Relaxed structures from a DFT study of atomic H adsorbed on Si-terminated NbSi2(10-12) precovered with 7.8 CH3O per nm²

They can include metastable forms and reference structures, such as a clean host or a free molecule. Learned potentials proposed many of the starting structures, and made any amorphous part.

A slab (C12H37Nb27O12Si60), relaxed in rev-vdW-DF2 with the first 45 atoms held:
148
Lattice="14.3393 0 0 -4.658 10.7008 0 0 0 25" pbc="T T F"
Si 10.837 1.617 6
Si 6.56 2.243 6.037
Si -0.275 5.184 6
Si 9.787 5.81 6.037
Si 2.952 8.751 6
Si -1.325 9.377 6.037
Si 13.782 0.504 6.487
Si 2.67 4.071 6.487
Si 5.897 7.638 6.487
Nb 8.364 0.541 6.881
Si 4.105 1.081 6.863
Nb 11.592 4.108 6.881
Si 7.332 4.648 6.863
Nb 0.479 7.674 6.881
Si 10.559 8.215 6.863
Nb 0.284 2.986 7.313
Nb 3.511 6.553 7.313
Nb 6.738 10.12 7.313
Nb 1.702 0.082 7.744
Nb 4.929 3.648 7.744
Nb 8.156 7.215 7.744
Si 9.119 3.031 7.763
Si -1.993 6.598 7.763
Si 1.234 10.165 7.763
Si 12.238 1.901 8.138
Si 1.126 5.468 8.138
Si 4.353 9.035 8.138
Si 6.803 2.023 8.588
Si 2.526 2.649 8.626
Si 10.03 5.59 8.588
Si 5.753 6.216 8.626
Si -1.082 9.157 8.588
Si 8.981 9.783 8.626
Si 9.748 0.911 9.076
Si -1.364 4.478 9.076
Si 1.863 8.045 9.076
Nb 4.331 0.947 9.47
Si 0.071 1.487 9.451
Nb 7.558 4.514 9.47
Si 3.298 5.054 9.451
Nb 10.785 8.081 9.47
Si 6.525 8.621 9.451
Nb 10.589 3.393 9.901
Nb -0.523 6.96 9.901
Nb 2.704 10.526 9.901
Nb 12.02 0.499 10.308
Si 5.089 3.438 10.33
Nb 0.901 4.066 10.302
Si 8.321 6.995 10.325
Nb 4.134 7.633 10.312
Si -2.786 10.568 10.325
Si 8.221 2.286 10.714
Si 11.448 5.854 10.696
Si 0.338 9.418 10.697
Si 2.729 2.448 11.219
Si 12.817 3.056 11.244
Si 5.958 6.004 11.246
Si 1.704 6.621 11.247
Si 9.181 9.579 11.238
Si 4.929 10.191 11.246
Si 5.728 1.34 11.69
Si 8.932 4.904 11.731
Si -2.155 8.49 11.724
Nb 0.306 1.404 11.988
Nb 3.527 4.957 11.987
Nb 6.752 8.54 11.989
Si 10.416 1.869 12.096
Si -0.69 5.432 12.095
Si 2.53 9.006 12.091
Nb 3.367 0.233 12.42
Nb 9.822 7.35 12.41
Nb 6.559 3.773 12.525
Si 12.082 0.335 12.946
Nb 7.971 0.817 12.871
Si 0.974 3.898 12.948
Nb 11.186 4.389 12.868
Si 4.185 7.466 12.948
Nb 0.079 7.957 12.874
Si 7.48 6.423 13.149
Si -3.655 9.941 13.138
Si 4.228 2.815 13.179
Si -2.238 6.705 13.439
Si 0.987 10.278 13.442
Si 8.884 3.121 13.464
H 5.762 2.884 14
Si 13.42 1.948 14.117
Si 2.326 5.503 14.126
Si 5.527 9.066 14.126
O 3.628 1.628 14.294
O 6.91 5.241 14.286
O 10.122 8.758 14.29
O 12.478 3.366 14.521
O 1.371 6.919 14.527
O 4.578 10.48 14.536
O 6.536 0.353 14.692
O 9.798 3.905 14.701
O -1.331 7.478 14.687
H 10.427 1.37 15.183
H 1.861 2.23 15.228
H -0.667 4.954 15.168
H 5.109 5.788 15.187
H 2.552 8.519 15.168
H 8.324 9.351 15.171
C 2.844 1.808 15.478
C 6.106 5.413 15.458
C 9.309 8.951 15.452
C 9.679 0.668 15.583
C -1.415 4.252 15.569
C 1.814 7.81 15.573
O -0.47 1.454 15.667
O 2.773 5.01 15.677
O 5.988 8.578 15.675
H 9.207 5.573 15.794
H -1.929 9.131 15.8
H 2.694 0.817 15.934
H 8.807 1.23 15.944
H 5.993 4.426 15.933
C 9.354 4.488 15.923
H 12.054 4.812 15.934
C -1.771 8.046 15.917
H 9.165 7.969 15.929
H 0.939 8.361 15.943
C 6.131 0.781 15.987
H 6.067 1.882 16.016
H 6.606 6.116 16.14
H 9.815 9.642 16.143
H 5.146 0.357 16.238
H 3.379 2.472 16.174
H 8.404 4.029 16.239
H -2.715 7.577 16.236
H 10.127 0.102 16.41
H -0.965 3.682 16.393
H 2.274 7.246 16.395
H 12.537 0.222 16.693
H 6.87 0.435 16.73
C 12.967 1.236 16.744
H 12.131 1.957 16.746
H 1.454 3.788 16.732
H 10.114 4.307 16.7
H 1.031 5.519 16.748
H 4.67 7.343 16.719
H -1.004 7.865 16.687
C 1.874 4.808 16.761
C 5.094 8.361 16.759
H 4.252 9.075 16.762
H 13.523 1.34 17.69
H 2.43 4.936 17.703
H 5.655 8.474 17.702

A slab (C12H37Nb27O12Si60), relaxed in rev-vdW-DF2 with the first 45 atoms held:
148
Lattice="14.3393 0 0 -4.658 10.7008 0 0 0 25" pbc="T T F"
Si 10.837 1.617 6
Si 6.56 2.243 6.037
Si -0.275 5.184 6
Si 9.787 5.81 6.037
Si 2.952 8.751 6
Si -1.325 9.377 6.037
Si 13.782 0.504 6.487
Si 2.67 4.071 6.487
Si 5.897 7.638 6.487
Nb 8.364 0.541 6.881
Si 4.105 1.081 6.863
Nb 11.592 4.108 6.881
Si 7.332 4.648 6.863
Nb 0.479 7.674 6.881
Si 10.559 8.215 6.863
Nb 0.284 2.986 7.313
Nb 3.511 6.553 7.313
Nb 6.738 10.12 7.313
Nb 1.702 0.082 7.744
Nb 4.929 3.648 7.744
Nb 8.156 7.215 7.744
Si 9.119 3.031 7.763
Si -1.993 6.598 7.763
Si 1.234 10.165 7.763
Si 12.238 1.901 8.138
Si 1.126 5.468 8.138
Si 4.353 9.035 8.138
Si 6.803 2.023 8.588
Si 2.526 2.649 8.626
Si 10.03 5.59 8.588
Si 5.753 6.216 8.626
Si -1.082 9.157 8.588
Si 8.981 9.783 8.626
Si 9.748 0.911 9.076
Si -1.364 4.478 9.076
Si 1.863 8.045 9.076
Nb 4.331 0.947 9.47
Si 0.071 1.487 9.451
Nb 7.558 4.514 9.47
Si 3.298 5.054 9.451
Nb 10.785 8.081 9.47
Si 6.525 8.621 9.451
Nb 10.589 3.393 9.901
Nb -0.523 6.96 9.901
Nb 2.704 10.526 9.901
Nb 12.015 0.499 10.306
Si 5.093 3.441 10.32
Nb 0.896 4.057 10.292
Si 8.321 7.008 10.318
Nb 4.139 7.63 10.316
Si -2.787 10.573 10.322
Si 8.224 2.286 10.707
Si 11.446 5.851 10.694
Si 0.341 9.419 10.697
Si 12.807 3.051 11.249
Si 1.71 6.613 11.243
Si 9.185 9.582 11.226
Si 4.924 10.19 11.246
Si 2.739 2.449 11.258
Si 5.952 6.027 11.325
Si 8.937 4.921 11.742
Si -2.156 8.489 11.727
Si 5.678 1.376 11.758
Nb 6.772 8.555 11.949
Nb 0.297 1.399 11.985
Nb 3.52 4.931 11.992
Si 10.393 1.898 12.111
Si -0.694 5.43 12.093
Si 2.541 8.997 12.094
Nb 3.348 0.213 12.423
Nb 6.592 3.765 12.398
Nb 9.818 7.361 12.395
Si 12.041 0.338 12.943
Nb 7.964 0.825 12.869
Si 0.958 3.887 12.928
Nb 11.179 4.394 12.874
Nb 0.085 7.946 12.871
Si 4.222 7.447 12.957
Si -3.67 9.934 13.138
Si 7.452 6.406 13.236
Si 4.278 2.917 13.376
Si -2.241 6.704 13.437
Si 0.983 10.267 13.432
Si 8.841 3.165 13.504
Si 13.401 1.907 14.122
Si 2.318 5.47 14.128
Si 5.558 9.094 14.094
O 3.531 1.606 14.255
O 10.116 8.742 14.282
O 5.609 3.263 14.482
O 12.489 3.339 14.521
O 1.388 6.905 14.522
O 4.552 10.467 14.519
O 6.502 0.396 14.66
O 9.831 3.96 14.698
H 7.061 6.106 14.665
O -1.322 7.472 14.682
H 1.805 2.252 15.236
H -0.783 5.002 15.193
H 2.575 8.502 15.162
H 8.325 9.346 15.17
H 10.42 1.262 15.332
C 2.729 1.694 15.438
C 9.293 8.906 15.443
H 5.239 5.068 15.468
C 9.588 0.605 15.631
C -1.402 4.187 15.597
C 1.84 7.788 15.569
O 6.081 8.638 15.623
H 2.457 0.672 15.74
O -0.495 1.391 15.665
C 5.597 4.048 15.67
O 2.713 4.95 15.679
H 8.454 5.155 15.732
H -1.887 9.133 15.799
H 8.722 1.221 15.9
C 9.43 4.668 15.874
H 9.112 7.908 15.871
C -1.749 8.045 15.914
C 6.223 0.555 16.044
H 0.969 8.333 15.954
H 6.626 4.092 16.059
H 12.057 4.601 16.105
H 10.176 5.447 16.083
H 5.16 0.343 16.242
H 3.3 2.185 16.242
H 4.773 7.106 16.178
H -2.701 7.593 16.234
H 9.811 9.551 16.17
H 6.441 1.592 16.337
H -0.804 3.61 16.315
H 4.94 3.589 16.425
H 2.312 7.22 16.383
H 5.237 10.69 16.488
H 12.435 0.196 16.637
C 5.292 7.983 16.602
H 2.189 10.567 16.64
C 12.938 1.171 16.741
H 9.38 3.965 16.724
H 0.967 5.485 16.727
H -0.984 7.848 16.682
H 12.159 1.951 16.799
H 1.457 3.772 16.843
C 1.835 4.807 16.785
H 4.529 8.659 17.035
H 5.959 7.645 17.411
H 13.512 1.179 17.682
H 2.395 5.028 17.71

A slab (C12H37Nb27O12Si60), relaxed in rev-vdW-DF2 with the first 45 atoms held:
148
Lattice="14.3393 0 0 -4.658 10.7008 0 0 0 25" pbc="T T F"
Si 10.837 1.617 6
Si 6.56 2.243 6.037
Si -0.275 5.184 6
Si 9.787 5.81 6.037
Si 2.952 8.751 6
Si -1.325 9.377 6.037
Si 13.782 0.504 6.487
Si 2.67 4.071 6.487
Si 5.897 7.638 6.487
Nb 8.364 0.541 6.881
Si 4.105 1.081 6.863
Nb 11.592 4.108 6.881
Si 7.332 4.648 6.863
Nb 0.479 7.674 6.881
Si 10.559 8.215 6.863
Nb 0.284 2.986 7.313
Nb 3.511 6.553 7.313
Nb 6.738 10.12 7.313
Nb 1.702 0.082 7.744
Nb 4.929 3.648 7.744
Nb 8.156 7.215 7.744
Si 9.119 3.031 7.763
Si -1.993 6.598 7.763
Si 1.234 10.165 7.763
Si 12.238 1.901 8.138
Si 1.126 5.468 8.138
Si 4.353 9.035 8.138
Si 6.803 2.023 8.588
Si 2.526 2.649 8.626
Si 10.03 5.59 8.588
Si 5.753 6.216 8.626
Si -1.082 9.157 8.588
Si 8.981 9.783 8.626
Si 9.748 0.911 9.076
Si -1.364 4.478 9.076
Si 1.863 8.045 9.076
Nb 4.331 0.947 9.47
Si 0.071 1.487 9.451
Nb 7.558 4.514 9.47
Si 3.298 5.054 9.451
Nb 10.785 8.081 9.47
Si 6.525 8.621 9.451
Nb 10.589 3.393 9.901
Nb -0.523 6.96 9.901
Nb 2.704 10.526 9.901
Nb 12.021 0.499 10.31
Si 5.108 3.436 10.316
Nb 0.912 4.075 10.316
Si 8.324 7.001 10.322
Nb 4.131 7.625 10.312
Si -2.792 10.565 10.322
Si 8.235 2.286 10.692
Si 11.449 5.855 10.695
Si 0.336 9.416 10.691
Si 2.712 2.443 11.244
Si 12.818 3.059 11.244
Si 5.953 6.016 11.245
Si 1.706 6.628 11.241
Si 9.181 9.582 11.24
Si 4.934 10.189 11.242
Si 5.767 1.315 11.676
Si 8.963 4.924 11.717
Si -2.164 8.486 11.717
Nb 0.299 1.403 11.993
Nb 6.754 8.535 11.993
Si 10.424 1.869 12.093
Nb 3.522 4.961 12.068
Si -0.694 5.449 12.097
Si 2.532 9.001 12.095
Nb 3.366 0.218 12.402
Nb 6.606 3.781 12.396
Nb 9.816 7.359 12.413
Nb 7.971 0.825 12.87
Nb 11.193 4.393 12.872
Si 4.209 7.486 12.95
Nb 0.068 7.969 12.869
Si 12.084 0.335 12.95
Si 0.95 3.897 12.951
Si 4.301 2.741 13.08
Si 7.461 6.368 13.14
Si -3.649 9.946 13.142
Si 8.88 3.143 13.433
Si -2.253 6.713 13.44
Si 0.983 10.283 13.435
H 3.807 4.357 13.801
Si 13.421 1.945 14.127
Si 2.204 5.562 14.131
Si 5.559 9.101 14.127
O 3.695 1.676 14.3
O 6.875 5.184 14.283
O 10.119 8.765 14.291
O 12.466 3.357 14.532
O 1.316 6.996 14.547
O 4.595 10.504 14.537
O 6.547 0.368 14.674
O 9.774 3.921 14.686
O -1.354 7.506 14.678
H 1.91 2.349 15.15
H 10.443 1.4 15.173
H -0.707 4.967 15.174
H 5.104 5.842 15.176
H 2.558 8.554 15.167
H 8.331 9.376 15.179
C 2.879 1.924 15.448
C 6.068 5.388 15.446
C 9.31 8.961 15.455
C 9.7 0.696 15.58
C -1.434 4.247 15.58
C 1.788 7.886 15.581
O -0.454 1.461 15.675
O 2.687 5.099 15.685
O 5.999 8.597 15.676
H 6.015 2.009 15.833
H 9.177 5.574 15.8
H -1.923 9.151 15.815
C 6.126 0.915 15.919
H 2.696 0.958 15.946
H 8.829 1.255 15.946
H 5.88 4.404 15.904
C 9.326 4.487 15.914
H 9.152 7.977 15.925
C -1.777 8.062 15.918
H 0.933 8.479 15.931
H 12.029 4.789 15.957
H 3.401 2.614 16.129
H 5.161 0.478 16.22
H 8.377 4.022 16.222
H 6.602 6.042 16.154
H -2.723 7.599 16.239
H 9.827 9.64 16.15
H 10.156 0.133 16.405
H -0.962 3.683 16.396
H 2.216 7.316 16.416
H 12.567 0.223 16.715
H 6.881 0.679 16.687
H 10.085 4.298 16.691
H 4.658 7.37 16.699
H -1.006 7.863 16.68
C 12.993 1.24 16.76
H 12.153 1.956 16.77
H 1.421 3.857 16.777
C 1.806 4.891 16.779
H 0.939 5.575 16.761
C 5.098 8.381 16.754
H 4.267 9.108 16.762
H 13.557 1.347 17.701
H 2.366 5.058 17.713
H 5.657 8.474 17.699

A slab (C12H37Nb27O12Si60), relaxed in rev-vdW-DF2 with the first 45 atoms held:
148
Lattice="14.3393 0 0 -4.658 10.7008 0 0 0 25" pbc="T T F"
Si 10.837 1.617 6
Si 6.56 2.243 6.037
Si -0.275 5.184 6
Si 9.787 5.81 6.037
Si 2.952 8.751 6
Si -1.325 9.377 6.037
Si 13.782 0.504 6.487
Si 2.67 4.071 6.487
Si 5.897 7.638 6.487
Nb 8.364 0.541 6.881
Si 4.105 1.081 6.863
Nb 11.592 4.108 6.881
Si 7.332 4.648 6.863
Nb 0.479 7.674 6.881
Si 10.559 8.215 6.863
Nb 0.284 2.986 7.313
Nb 3.511 6.553 7.313
Nb 6.738 10.12 7.313
Nb 1.702 0.082 7.744
Nb 4.929 3.648 7.744
Nb 8.156 7.215 7.744
Si 9.119 3.031 7.763
Si -1.993 6.598 7.763
Si 1.234 10.165 7.763
Si 12.238 1.901 8.138
Si 1.126 5.468 8.138
Si 4.353 9.035 8.138
Si 6.803 2.023 8.588
Si 2.526 2.649 8.626
Si 10.03 5.59 8.588
Si 5.753 6.216 8.626
Si -1.082 9.157 8.588
Si 8.981 9.783 8.626
Si 9.748 0.911 9.076
Si -1.364 4.478 9.076
Si 1.863 8.045 9.076
Nb 4.331 0.947 9.47
Si 0.071 1.487 9.451
Nb 7.558 4.514 9.47
Si 3.298 5.054 9.451
Nb 10.785 8.081 9.47
Si 6.525 8.621 9.451
Nb 10.589 3.393 9.901
Nb -0.523 6.96 9.901
Nb 2.704 10.526 9.901
Nb 12.022 0.498 10.314
Si 5.101 3.437 10.325
Nb 0.907 4.074 10.312
Si 8.306 7.001 10.289
Nb 4.134 7.635 10.312
Si -2.795 10.572 10.329
Si 8.224 2.285 10.696
Si 11.46 5.84 10.685
Si 0.335 9.418 10.698
Si 2.732 2.457 11.233
Si 12.823 3.06 11.237
Si 5.96 6.016 11.247
Si 1.697 6.627 11.26
Si 9.181 9.604 11.332
Si 4.934 10.19 11.25
Si 5.725 1.357 11.724
Si 8.952 4.906 11.704
Si -2.163 8.485 11.736
Nb 0.316 1.416 11.979
Nb 3.534 4.981 11.991
Nb 6.767 8.539 11.997
Si 10.41 1.855 12.093
Si -0.706 5.478 12.107
Si 2.529 9.014 12.102
Nb 3.364 0.237 12.397
Nb 6.602 3.785 12.418
Nb 9.84 7.31 12.353
Nb 11.209 4.4 12.845
Nb 7.96 0.832 12.876
Si 0.964 3.936 12.941
Nb 0.075 7.961 12.885
Si 12.114 0.367 12.96
Si 4.206 7.486 12.955
Si 4.233 2.817 13.144
Si 7.491 6.386 13.142
Si -3.643 9.967 13.286
Si 8.897 3.154 13.445
Si 0.977 10.28 13.448
Si -2.344 6.738 13.507
Si -0.868 2.018 14.124
Si 2.31 5.53 14.131
H 10.442 7.372 14.148
Si 5.553 9.111 14.127
O 3.654 1.629 14.278
O 6.91 5.198 14.277
O 12.507 3.435 14.494
O 4.589 10.512 14.537
O 1.357 6.94 14.553
O 6.544 0.37 14.683
O 9.793 3.962 14.679
O -1.368 7.504 14.68
O -3.707 9.768 14.954
H -0.697 5.069 15.126
H 10.44 1.406 15.17
H 1.888 2.305 15.163
H 5.125 5.823 15.162
H 2.585 8.517 15.169
C 2.829 1.81 15.439
C 6.102 5.402 15.441
H 8.586 9.583 15.365
C -1.401 4.332 15.54
C 9.694 0.707 15.578
C 1.828 7.835 15.585
O -0.485 1.57 15.695
O 2.783 5.031 15.669
O 6.03 8.621 15.665
C 9.571 9.271 15.749
H 2.588 0.815 15.84
H 5.954 2.022 15.801
H 9.205 5.636 15.77
H 9.575 8.166 15.771
C 6.108 0.936 15.916
H 8.823 1.269 15.939
H 5.937 4.42 15.913
C 9.355 4.552 15.902
H 12.052 4.845 15.936
H 0.971 8.417 15.949
C -1.613 7.824 16.046
H 6.625 6.079 16.134
H 5.162 0.468 16.233
H 3.374 2.419 16.177
H 8.41 4.091 16.228
H -1.502 8.91 16.192
H -0.901 3.776 16.344
H -2.638 7.536 16.324
H 10.146 0.145 16.407
H 2.274 7.269 16.415
H 12.483 0.397 16.734
H 6.875 0.75 16.684
H 12.102 2.14 16.72
H 1.477 3.792 16.724
H 10.123 4.375 16.673
H -0.896 7.278 16.683
H 4.731 7.37 16.714
C 12.925 1.406 16.758
C 1.901 4.809 16.764
H 1.061 5.525 16.778
C 5.149 8.39 16.758
H 4.303 9.099 16.776
H 9.703 9.655 16.773
H 13.466 1.531 17.711
H 2.474 4.92 17.699
H 5.721 8.499 17.694

A slab (C12H37Nb27O12Si60), relaxed in rev-vdW-DF2 with the first 45 atoms held:
148
Lattice="14.3393 0 0 -4.658 10.7008 0 0 0 25" pbc="T T F"
Si 10.837 1.617 6
Si 6.56 2.243 6.037
Si -0.275 5.184 6
Si 9.787 5.81 6.037
Si 2.952 8.751 6
Si -1.325 9.377 6.037
Si 13.782 0.504 6.487
Si 2.67 4.071 6.487
Si 5.897 7.638 6.487
Nb 8.364 0.541 6.881
Si 4.105 1.081 6.863
Nb 11.592 4.108 6.881
Si 7.332 4.648 6.863
Nb 0.479 7.674 6.881
Si 10.559 8.215 6.863
Nb 0.284 2.986 7.313
Nb 3.511 6.553 7.313
Nb 6.738 10.12 7.313
Nb 1.702 0.082 7.744
Nb 4.929 3.648 7.744
Nb 8.156 7.215 7.744
Si 9.119 3.031 7.763
Si -1.993 6.598 7.763
Si 1.234 10.165 7.763
Si 12.238 1.901 8.138
Si 1.126 5.468 8.138
Si 4.353 9.035 8.138
Si 6.803 2.023 8.588
Si 2.526 2.649 8.626
Si 10.03 5.59 8.588
Si 5.753 6.216 8.626
Si -1.082 9.157 8.588
Si 8.981 9.783 8.626
Si 9.748 0.911 9.076
Si -1.364 4.478 9.076
Si 1.863 8.045 9.076
Nb 4.331 0.947 9.47
Si 0.071 1.487 9.451
Nb 7.558 4.514 9.47
Si 3.298 5.054 9.451
Nb 10.785 8.081 9.47
Si 6.525 8.621 9.451
Nb 10.589 3.393 9.901
Nb -0.523 6.96 9.901
Nb 2.704 10.526 9.901
Nb 12.014 0.5 10.302
Si 5.094 3.429 10.325
Nb 0.907 4.067 10.312
Si 8.326 7.002 10.325
Nb 4.135 7.633 10.308
Si -2.796 10.572 10.33
Si 8.221 2.287 10.696
Si 11.45 5.851 10.697
Si 0.336 9.42 10.714
Si 2.731 2.437 11.247
Si 12.816 3.054 11.247
Si 5.954 6.013 11.238
Si 1.702 6.624 11.246
Si 9.184 9.582 11.219
Si 4.932 10.19 11.244
Si 5.705 1.337 11.731
Si 8.958 4.923 11.723
Si -2.157 8.474 11.69
Nb 0.3 1.39 11.987
Nb 3.525 4.973 11.989
Nb 6.76 8.538 11.988
Si 10.422 1.866 12.095
Si -0.696 5.439 12.091
Si 2.531 9.003 12.096
Nb 6.595 3.784 12.411
Nb 9.822 7.367 12.42
Nb 3.332 0.206 12.526
Si 12.087 0.332 12.947
Nb 7.96 0.823 12.868
Si 0.959 3.9 12.948
Nb 11.192 4.39 12.874
Si 4.198 7.47 12.946
Nb 0.087 7.951 12.872
Si 7.458 6.374 13.138
Si 4.254 2.856 13.15
Si -3.657 9.949 13.18
Si 8.874 3.139 13.439
Si -2.239 6.711 13.442
Si 0.999 10.255 13.465
H -2.124 10.019 14.001
Si 13.44 1.936 14.127
Si 2.302 5.5 14.126
Si 5.538 9.083 14.117
O 3.684 1.674 14.288
O 6.896 5.194 14.291
O 10.081 8.762 14.294
O 12.484 3.351 14.529
O 1.353 6.914 14.537
O 4.597 10.502 14.522
O 6.573 0.341 14.699
O 9.781 3.913 14.686
O -1.349 7.486 14.693
H 10.447 1.393 15.163
H 1.886 2.236 15.186
H -0.675 4.954 15.164
H 5.102 5.8 15.171
H 2.542 8.509 15.177
H 8.319 9.378 15.229
C 2.878 1.85 15.458
C 6.082 5.39 15.452
C 9.297 8.943 15.478
C 9.705 0.688 15.568
C -1.409 4.242 15.572
C 1.8 7.804 15.582
O -0.451 1.442 15.677
O 2.762 5.01 15.675
O 5.989 8.589 15.666
H 6.002 2.009 15.803
H 9.192 5.567 15.803
H 2.754 0.862 15.929
C 6.133 0.92 15.924
H 8.835 1.245 15.94
H 5.928 4.407 15.925
C 9.345 4.481 15.918
H 12.057 4.792 15.948
H 9.134 7.95 15.926
C -1.752 7.913 15.989
H 0.928 8.36 15.951
H -1.817 9.014 16.018
H 3.383 2.545 16.144
H 6.594 6.073 16.146
H 5.176 0.473 16.234
H 8.399 4.015 16.235
H -2.736 7.488 16.24
H 9.838 9.597 16.18
H 10.163 0.119 16.389
H -0.942 3.68 16.392
H 2.257 7.238 16.405
H 6.889 0.723 16.702
H 12.146 1.952 16.746
H 1.464 3.779 16.744
H 10.111 4.294 16.687
H 4.674 7.361 16.718
H -1.012 7.567 16.73
C 5.091 8.381 16.749
H 4.247 9.092 16.739
H 12.583 0.224 16.754
C 12.995 1.247 16.766
C 1.872 4.803 16.763
H 1.02 5.505 16.751
H 13.553 1.394 17.706
H 2.431 4.945 17.703
H 5.648 8.509 17.692
